Calculations on a gain peak (mostly the Ge-H stretch of GeH bonded to three Si) in the infrared difference spectrum (after less before, reacting groups only, field normal to the surface, 20 cm-1 line width) of the step PH3(g) → PH2* + H* (at the two atoms of one dimer (bare Si and bare Ge)) on bare Si(001)-2×1 (A_cell = 2.4 nm²) with r²SCAN+rVV10 (remark: the product may have lower forms) yield a harmonic frequency ω of 2082 cm^-1. Calculations on a gain peak (mostly the antisymmetric C-H stretch of CH3 bonded to N) in the infrared difference spectrum (after less before, reacting groups only, field normal to the surface, 20 cm-1 line width) of the step O-H* + Hf(NEtMe)4 → O-Hf(NEtMe)3* + HNEtMe on α-cristobalite SiO2(101) with 4.9 single silanols per nm² (1.6 nm² cell) with r²SCAN+rVV10 (remark: such values missed their lab check in r2SCAN+rVV10; the product may have lower forms) yield a harmonic frequency ω of 2965 cm^-1.